An Al dopant on a Ge site in ZnCu$_{2}$GeSe$_{2}$S$_{2}$ in Pmn2$_{1}$, orthorhombic was studied in DFT-HSE06, where its transition level above valence band (0/-1) equals 0.06 eV and its transition level below conduction band (0/-1) equals 1.40 eV.